Computed values

[rev-vdW-DF2 on r2SCAN+rVV10 geometries] non-crystalline Y₂Si₂O₇, one triplet O2 molecule, at one cell's bottleneck, in a ring of 2 Y, 3 Si and 5 O atoms, centred 1.28 Å from the nearest atom of the undisturbed glass, closest contact O to O 2.30 Å (remark: not checked against measurements; a learned potential made the glass; bonds of the glass change; the search can miss sites where the gas takes an electron or reacts; the gas is partly an ion, which semilocal DFT favours; a lower path may be missing): permeation barrier (highest point on the lowest-barrier path through the glass, relative to the free gas) = 2.84 eV, diffusion energy barrier ΔE_diff (top of the easiest pathway through the glass, with the lowest-energy site as zero) = 2.50 eV
[RPBE] TiN in Fm-3m, ordered alloy with Fe on 1 of 8 Ti sites, neutral Ti7FeN8 cell of symmetry Fm-3m, in tension along [100], other stresses relaxed (remark: not checked against measurements; earlier instabilities weren't tested; the pure host has one before its peak): ideal strength in tension (first peak of the true stress vs. strain curve) = 26.3 GPa, ε_eng at peak tensile stress = 15 %, relative change in theoretical tensile strength σth vs. the pure host = -7.1 %
[HSE06 on r2SCAN geometries] gallium zinc oxide (amorphous, 1 Ga per 5 Zn), O atom (bonded to 1 Ga and 3 Zn; 3.18 Å from the defect) at an O vacancy holding two H (charge +2; as one H on metal and a hydroxyl; the missing O was bonded to 2 Ga and 1 Zn; nearest metals Ga at 1.7 Å, Zn at 2.0 Å, Ga at 2.9 Å, Zn at 3.0 Å and Ga at 3.3 Å) (remark: such values missed their lab check; a learned potential made the glass): ¹⁷O NMR quadrupolar coupling parameter C_Q = 1.84 MHz
[TASK on r2SCAN geometries] S-doped GaAlAs₂ (P-4m2, 1.4×10²¹ cm⁻³, 6.25% of As sites substituted), ordered alloy, periodic array of neutral dopants, at the undoped r2SCAN lattice, no spin-orbit coupling (remark: not checked against measurements): Fermi velocity relative to that of the undoped band, corrected for supercell zone folding = 0.95, spectral weight retained by the unfolded band at EF = 88 %, S contribution to the band at the Fermi level = 5.5 %, wavefunction weight of the undoped band on the replaced atom at kF = 2.5 %
[r2SCAN+rVV10] MeOH adsorbed on bare amorphous Al2O3, coverage 0.90 per nm², reacted: split into CH3O (on Al) and H (on O), 1 O-H bond opened (remark: not checked against measurements; one small patch, and a learned potential made the glass; other products may be lower): adsorption energy of the reacted state relative to the gas-phase molecule (negative if exothermic) = -2.21 eV
[rev-vdW-DF2 on r2SCAN+rVV10 geometries] one CO molecule on free-standing graphene with a six-atom hole (one ring) (remark: r2SCAN+rVV10 missed its lab check on the few such cases measured; the molecule can also react with the sheet): physisorption energy (negative if bound) = -0.129 eV
[HSE06-D3(BJ) on r2SCAN+rVV10 geometries] parallel bilayer of H-WTe2 on ZrS2 sliding from AbC AbA to AbC BcB stacking, sites lettered from the bottom, anions in capitals, strained to a common lattice (remark: not checked against measurements; rough, as the gap is nearly or fully closed): change in electrostatic potential difference across the slab (vacuum above minus vacuum below) = -27.2 mV, 2D ferroelectric polarization (half the magnitude of the out-of-plane dipole change per area on switching) = 0.121 pC/m
[DD-PBE0 on HSE06 geometries] 3C-SiC in #216, P–vacancy complex (P_Si–V_C), 3C polytype, charge 0, spin 1/2, about Cs symmetry, nucleus: P with 3 C at 1.86 Å, part of the defect, 3.19 Å from the atom with the most spin (remark: the isotropic part lacks core polarization): isotropic ³¹P hyperfine coupling constant = 17.4 MHz, b(³¹P) (A∥ = a + 2b) = 3.29 MHz
[RPBE on r2SCAN geometries] RuSi in Pm-3m, Pt migration by the vacancy mechanism, on Si's site, paired with a vacancy of Si (remark: the same calculation in r2SCAN missed its lab check; an upper bound): diffusion activation energy at constant vacancy concentration = 2.35 eV
[r2SCAN] Aurivillius-phase SrBi₂Ta₂O₉ in #36, interstitial Pd (Pdᵢ): QTAIM charge of the Pd atom with the defect in the +4 charge state = 0.93 e, QTAIM charge of the Pd atom with the defect in the +3 charge state = 0.89 e, QTAIM charge of the Pd atom with the defect in the +2 charge state = 0.78 e, QTAIM charge of the Pd atom with the defect in the +1 charge state = 0.47 e, QTAIM charge of the Pd atom with the defect in the 0 charge state = 0.07 e
[HSE06] vacancy on the Si site near the Al₂O₃-on-4H-SiC(0001) interface, 5.9 Å into the 4H-SiC from interface 1, the Si face, (0001), of 4H-SiC against Al2O3, at a site bonded to 4 C (remark: one site in one model; this method missed its lab check): vertical transition level for charge -1 to -2 above the VBM of 4H-SiC = 2.75 eV, lattice relaxation energy following the vertical -1 → -2 transition = 0.35 eV, vertical transition level for charge -2 to -1 above the VBM of 4H-SiC = 2.04 eV, lattice relaxation energy following the vertical -2 → -1 transition = 0.37 eV, total mass-weighted displacement, -1/-2 = 0.9 amu^½ Å
[r2SCAN] InGaZnO₄ (space group R3m) doped with 1.4×10²¹ cm⁻³ Te on 11.1% of the In sites, crystal with Ga and Zn in separate layers, periodic array of neutral dopants, at the undoped r2SCAN lattice, site symmetry m, no spin-orbit coupling (remark: not checked against measurements; another form is close in energy, and other methods may prefer it): electron–dopant scattering potential (rms matrix element × cell volume) for states 0.73 Å⁻¹ apart and 1.51 eV from the band edge = 110 eV Å³
[HSE06 on r2SCAN geometries] amorphous Ga-Zn oxide (Ga:Zn = 1:2), Zn atom (bonded to 4 O at 1.92 to 2.01 Å), defect-free, quenched sample 7 (remark: such values missed their lab check; a learned potential made the glass; the sign means little, as η is near 1): ⁶⁷Zn quadrupolar coupling constant C_Q = -15.5 MHz
[DD-RSH-CAM] MgZn₇Se₈ in #216, Ga substituting for Mg (Ga_Mg), an ordered alloy (remark: a charge may not be stable; a further charge may be stable; this method missed its lab check): most positive stable charge state = 1 e, minimum stable charge state = -1 e
[r2SCAN+rVV10//rev-vdW-DF2] dissociation of adsorbed N₂H₄ into 2 adsorbed NH₂ on Ru(101̄5) at an O precoverage of 8.9 nm⁻², 1.35 nm² cell (remark: the same calculation in rev-vdW-DF2 missed its lab check on clean surfaces' barriers; the layer rearranges into a higher form than its reference, and a lower one may exist; the search may have missed a lower arrangement of the layer; any barrier to entering the layer is left out): transition-state energy referenced to the vapour-phase reactant = -1.12 eV
[HISS] C_i near the SiO₂/4H-SiC(0001) and (000-1) interfaces (structure model 3), 3.6 Å into the 4H-SiC from interface 2, the C face, (000-1), of 4H-SiC against SiO2, bonded to 1 C + 3 Si at charge +2, bonded to 1 C + 3 Si at charge -2 (remark: one site in one model; includes a wider rearrangement of the stack; its depth differs with its charge; the same calculation in HSE06 missed its lab check): Fermi level above the 4H-SiC VBM at which charge states 0 and -1 have equal formation energy = 1.91 eV
[rev-vdW-DF2//r2SCAN+rVV10] clean m-ZrO₂(1̄11), reaction Ti(OiPr)4 → Ti(OiPr)3* + OiPr* (dissociative adsorption), 1.33 nm² cell (remark: r2SCAN+rVV10 missed its lab check on barriers; a higher saddle may lie on the way; the saddle covers only a later part of the step; the saddle covers only part of the step): reverse activation energy = 0.41 eV
[RPBE + harmonic transition-state theory on rescaled r2SCAN geometries and vibrations] Al in #225, S hopping between interstitial positions (remark: not checked against measurements; the barrier differs much at the rougher settings that chose the path; most of the impurity would be trapped at vacancies, so a measured diffusivity would be lower): log₁₀ D (D in m²/s) at 100 °C = -12.3, log₁₀ D (D in m²/s) at 400 °C = -9.6, log₁₀ D (D in m²/s) at 800 °C = -8.4, apparent activation energy of the diffusion coefficient at 400 °C = 0.44 eV, log₁₀[D₀/(m² s⁻¹)] at 400 °C = -6.3
[r2SCAN] GaAl3P4 in P-43m, Cu on Ga's site, an ordered alloy (remark: the spin is unsure): μ_Cu in the PAW sphere at defect charge state q = -1 = 0.28 μ_B
[r2SCAN ΔSCF on r2SCAN+rVV10 geometries] clean (111) surface of platinum, C atom (in C12H9Co2O6; bonded to O and Co; one of 2 alike) of reacted dicobalt hexacarbonyl tert-butylacetylene (split into C12H9Co2O6 (on Pt) and H (on Pt)), coverage 0.94 per nm² (remark: its lab check passed, but had no case like this; other products may be lower): binding energy of the C 1s photoemission line (zero at the Fermi level, calibrated using one measured line) = 286.01 eV
[r2SCAN+rVV10//rev-vdW-DF2] the reaction Ni(CH3)Cl* → NiCl* + CH3* on Al-terminated NiAl(100) (remark: this method puts whole depositions too far uphill): reaction energy at infinite separation of the adsorbed species = -0.02 eV
[PBEsol on r2SCAN geometries] amorphous As₂Se₃ with one added Ni atom, Fermi level at mid-gap (remark: the same calculation in r2SCAN missed its lab check; a learned potential made the glass; the guest binds to a flaw of the glass in some cells): most stable charge state = 0.00 e
[HSE06 on r2SCAN geometries] amorphous oxide with a metal composition of In:Ga:Zn = 2:1:3, H atom (neighbours Ga at 1.55 Å (which has 3 O), Zn at 1.98 Å (4 O); nearest O at 2.41 and 2.62 Å) at an O vacancy with one H 2.1 Å away (charge 0; as H on metal; the missing O was bonded to 2 In, 1 Ga and 1 Zn; the metals nearest to the vacant site are In at 1.7 Å, In at 1.8 Å, Ga at 2.5 Å, Zn at 2.6 Å and Zn at 3.2 Å) (remark: not checked against measurements; a learned potential made the glass; this form is never the stable one in HSE06): isotropic hyperfine coupling a_iso(¹H) = 33.9 MHz, A_min(¹H) (hyperfine principal value of smallest magnitude) = 31.3 MHz, ¹H A-tensor principal value (middle by absolute value) = 32.0 MHz, ¹H HFCC (largest-magnitude principal component) = 38.3 MHz
[HSE06] wurtzite GaN, Ge–Mn complex (Ge_Ga–Mn_Ga), charge 0, spin 5/2, about C1 symmetry, nucleus: Ga with 4 N at 1.90 to 1.96 Å, 3.18 Å from the atom with the most spin (remark: the isotropic part lacks core polarization): ⁶⁹Ga isotropic hyperfine coupling = 8.94 MHz, ⁶⁹Ga anisotropic hyperfine parameter b (A∥ = a + 2b) = 0.59 MHz